Computed values

WCr₃ [Fm3̄m, #225] | r2SCAN meta-GGA | electrons per atom (filled shells, W 5d) 5.0 | band centre from the Fermi level (filled shells, W 5d) -2.79 eV | electrons per atom (filled shells, Cr 3d) 5.0 | band centre from the Fermi level (filled shells, Cr 3d) -2.43 eV
AgAuZn6 [P-6m2] | r2SCAN meta-GGA | electrons per atom (filled shells, Ag 4d) 9.8 | band centre from the Fermi level (filled shells, Ag 4d) -5.65 eV | electrons per atom (filled shells, Au 5d) 9.8 | band centre from the Fermi level (filled shells, Au 5d) -5.42 eV | electrons per atom (filled shells, Zn 3d) 10 | band centre from the Fermi level (filled shells, Zn 3d) -7.95 eV
langasite-type barium tantalum gallium silicate | r2SCAN shifted to the HSE06 gap | onset of direct absorption at 1 per μm 5.76 eV | calculated onset above band gap 0.13 eV | onset of direct absorption at 10 per μm 6.30 eV | direct absorption at 589 nm 0.00 per μm | efficiency of an ideal solar cell 0.5 μm thick by direct absorption 0.0 %
K4SnAs2F14 [P-1] | r2SCAN meta-GGA | mean Bader charge (K) 0.91 e | mean Bader charge (Sn) 2.82 e | mean Bader charge (As) 2.07 e | mean Bader charge (F) -0.76 e
MgSnO₃ (magnesium metastannate) [Pnma, #62] | r2SCAN+SOC | valence spin splitting 0.00 meV | valence spin splitting coefficient α 0.00 eV Å | conduction spin splitting 0.00 meV | conduction spin splitting coefficient α 0.00 eV Å
MgHfIr₄Zn₂ [P4/mmm, #123] | r2SCAN meta-GGA | reflectance (450 nm) 48 % | reflectance (550 nm) 55 % | reflectance (633 nm) 48 % | reflectance (650 nm) 47 %
Li3CePa2Te6 [C2/m] | r2SCAN+rVV10 | nearest neighbours (Li–Te) 2.97 Å | nearest neighbours (Pa–Te) 3.12 Å | nearest neighbours (Ce–Te) 3.19 Å
HfPdPtGa [F-43m] | r2SCAN meta-GGA | interband ε2 (0.5 eV) 49 | interband ε2 (0.75 eV) 32 | interband ε2 (1 eV) 44 | interband ε2 (1.25 eV) 32 | interband ε2 (1.5 eV) 17 | interband ε2 (2 eV) 7.8
Sc₄IrZn₂Ga [R3̄m, #166] | r2SCAN meta-GGA | interband ε2 (3 eV) 14 | interband ε2 (5 eV) 10
Li₂Pb₃Cl₈ [C2/m, #12] | r2SCAN+rVV10 | mean Bader charge (Li) 0.91 e | mean Bader charge (Pb) 1.34 e | mean Bader charge (Cl) -0.73 e
Y₂In₃ [Cmce, #64] | r2SCAN meta-GGA | unscreened plasma energy of free electrons 3.64 eV | least unscreened plasma energy over polarisations 2.58 eV | lowest plasmon 12.16 eV | sunlight absorbed by an opaque piece 45 % | daylight through a 10 nm film 25 % | width of hyperbolic range 0.00 eV
Ca₆Sn₂ON [Fm3̄m, #225] | r2SCAN meta-GGA (remark: metallic, and in good metals electrons carry most of the heat) | electronic thermal conductivity by Wiedemann Franz at 300 K 20 W/(m K) | bulk over shear modulus 1.54 | longitudinal sound speed 5.47 km/s | transverse sound speed 3.22 km/s | mean sound speed 3.57 km/s | Debye temperature 375 K | minimum lattice thermal conductivity 0.82 W/(m K)